Computed values

Cu substituting for Mo in MoP (space group P3m1) (1 in 18) was studied in r2SCAN+SOC (remark: doubtful: it includes the strain energy of another functional's geometry), where its substitution energy equals 2.47 eV.

Within PET-OMat-S (machine-learned potential), Al$_{2}$Co$_{3}$Ni (space group P4/mmm) is found to have a bulk modulus of 174 GPa.

Cu$_{2}$TiF$_{8}$ (space group P$\bar{3}$m1) was studied in DFT (PBEsol), where its density of states within about 0.4 eV of the Fermi level equals 0.791 states/eV per atom, its spin polarisation near the Fermi level equals -19.65 % and its largest spin moment on one atom equals 0.189 μB.

The (101) surface of AgCu9 (space group P4/mmm) (10.2 Å film) was studied in DFT (r2SCAN), where its density of states within about 0.2 eV of the Fermi level equals 0.311 states/eV per atom.

Within PET-OMat-S (machine-learned potential), a neutral molybdenum monovacancy in Mo$_{2}$Ta$_{3}$ (space group I4/mmm) (25-atom cell, Mo-rich) is found to have a defect formation energy of 3.04 eV.

Within DFT (r2SCAN), ordered Ta$_{0.25}$Nb$_{0.75}$Rh$_{3}$ (space group Im$\bar{3}$m) is found to have a density of states within about 0.4 eV of the Fermi level of 0.580 states/eV per atom and an energy of mixing from TaRh3 and NbRh3 in the Pm-3m structure of 0.509 meV/atom.

AlPt$_{2}$Ba$_{2}$(11$\bar{2}$0) (space group R$\bar{3}$m) (4.4 Å film) was studied in hybrid DFT (HSE06) (remark: doubtful), where its density of states within about 0.2 eV of the Fermi level equals 0.613 states/eV per atom.

Pt$_{3}$NiNb$_{8}$ (space group C2/m) was studied in DFT (r2SCAN), where its volume equals 16.6 Å³/atom.

Within hybrid DFT (HSE06), GaNi$_{2}$S$_{3}$(010) (space group Cc) (16.2 Å film) (remark: doubtful: it includes the strain energy of another functional's geometry) is found to have a surface energy of 0.36 J/m2.

Within hybrid DFT (HSE06), the (11-20) surface of NbAuAl (space group P-6m2) (8.7 Å film) (remark: doubtful: it includes the strain energy of another functional's geometry) is found to have a surface energy of 1.74 J/m2.

Within PET-OMat-S (machine-learned potential), CaSr$_{8}$ (space group I4/mmm) is found to have an energy of formation of 0.01 eV/atom.

Within DFT (r2SCAN), GaZnPdCa(11$\bar{2}$0) (space group R3m) (8.7 Å film) is found to have a work function of 3.85 eV.

Within optB88-vdW, hafnium at the tantalum position in Pd$_{2}$RuTa (space group P4/mmm) (1 in 8) (remark: doubtful: it includes the strain energy of another functional's geometry) is found to have a substitution energy of -0.98 eV.

Within MACE-MPA-0 (machine-learned potential), Pd$_{3}$PtNi$_{4}$Ge$_{2}$Ti$_{2}$ (space group I4mm) is found to have a volume of 14.2 Å³/atom.

Within DFT (LDA), VZrHfSe$_{6}$ (space group R3) is found to have a net moment of 0.12 μB/atom.

Ti$_{2}$V$_{2}$O$_{7}$ (space group C2/m) was studied in DFT (r2SCAN), where its energy of formation equals -2.93 eV/atom.

Within DFT (PBEsol), ZnRhSr$_{2}$(11$\bar{2}$0) (space group R3m) (4.3 Å film) is found to have a surface energy of 0.64 J/m2.

Bi$_{2}$SnZr$_{6}$(10$\bar{1}$0) (space group P$\bar{6}$2m) (6.7 Å film) was studied in AM05 (remark: doubtful: it includes the strain energy of another functional's geometry), where its surface energy equals 1.46 J/m2.

Within WC, NbW8 (space group I4/mmm) (remark: doubtful: it includes the strain energy of another functional's geometry) is found to have an energy of formation of -0.03 eV/atom.

Nickel at the cobalt position in Co$_{3}$CeB$_{2}$ (space group P6/mmm) (1 in 18) was studied in TASK, where its density of states within about 0.4 eV of the Fermi level equals 0.625 states/eV per atom.

BiBa$_{2}$I(11$\bar{2}$0) (space group R$\bar{3}$m) (12.6 Å film) was studied in DFT (r2SCAN), where its ionization energy equals 3.31 eV.

CuAg3Al3 (space group R3) was studied in rev-vdW-DF2, where its density of states within about 0.4 eV of the Fermi level equals 0.312 states/eV per atom.

Within DFT (PBEsol), Ga$_{5}$YLa$_{4}$(110) (space group P4/mmm) (7.8 Å film) is found to have a computed band gap of 0.00 eV.

Selenium at the boron position in Rh$_{5}$TiSc$_{2}$B$_{2}$ (space group P4/mbm) (1 in 8) was studied in vdW-DF, where its density of states within about 0.4 eV of the Fermi level equals 0.370 states/eV per atom.